Simulation summary

HfSiO4 in the amorphous state, one H2 molecule, most favorable site in one cell, center to nearest glass atom 3.12 Å before insertion, shortest contact after insertion 2.76 Å for H–O, no thermal motion / r2SCAN+rVV10 (remark: a learned potential made the glass) / Bader charge of the molecule -0.01 e / bond length in the molecule 0.749 Å / largest displacement of an atom of the glass 0.02 Å / strain energy of the glass 0.00 eV